DFT results

When the orthorhombic InPd2 (010) surface (space group Pnma, No. 62) (10.4 Å slab) is calculated with HSE06, the density of states N(E) averaged over approximately E_F ± 0.2 eV is 0.286 states/eV per atom.
We ran r2SCAN+rVV10 on Ir substituting for Co (IrCo) (next to 6 Sc and 3 Zn) in trigonal ZnCoSc (space group P31m, No. 157) (substituted fraction x = 1/9) and found that its density of states N(E) averaged over approximately E_F ± 0.4 eV is 0.705 states/eV per atom.
When a (11-20) film of La2SbSe (about 9 Å thick ({110} on the underlying cubic axes), with Ce for the outermost La) is calculated with PBEsol, the magnetic moment is 0.3 μB per atom.
When a neutral Nb vacancy (VNb) (site 1 of 3) in triclinic Nb5C2 (space group P-1, No. 2) (supercell size: 28 atoms) is calculated with r²SCAN, the average displacement of first-nearest-neighbor atoms away from the defect site is -0.055 angstrom and the maximum atomic displacement in the host lattice is 0.090 angstrom.
We ran HSE06 on neutral Li at an interstitial site (Li_{i}) in monoclinic MgCa5S6 (space group C2/m, No. 12) (supercell size: 36 atoms) and found that its calculated largest gap near E_F is 3.504 eV and its calculated energy gap between occupied and unoccupied states is 0.000 eV.
We ran HSE06 on HgMg2S2Te (space group P3m1) and found that its calculated band gap is 1.0 eV.
When monoclinic In2TlN3O6 (space group C2, No. 5) is calculated with PBEsol, the harmonic mean of the directional hole effective masses is 0.907 m₀ and the highest Γ-point phonon frequency of the simulation cell is 1289 cm⁻¹.
We ran r²SCAN on a neutral Au vacancy (VAu) in rhombohedral Au2Co3Ta2 (space group R-3m, No. 166) (supercell size: 28 atoms) (remark: doubtful: the cells may be in different spin or electronic states, so their differences needn't come from the stated change) and found that its density of states N(E) averaged over approximately E_F ± 0.4 eV is 0.538 states/eV per atom.